First-principles data

According to SevenNet-0 (machine-learned potential), hexagonal La3Rh2Ga3 (space group P-62m) has a volume of 23.9 Å³/atom.

At the GGA-PBEsol level, tetragonal Pt5Ni4Cu (space group P4/mmm) shows a volume of 12.9 Å³/atom.